First-principles data

## Pd2MnSi [Cmcm]
r2SCAN results
free-carrier plasma energy without interband screening: 4.66 eV
lowest principal unscreened plasma frequency: 3.91 eV
lowest volume plasmon energy E_p: 16.58 eV
α_s (opaque sample): 44 %
VLT (10 nm film): 27 %
hyperbolic bandwidth: 0.00 eV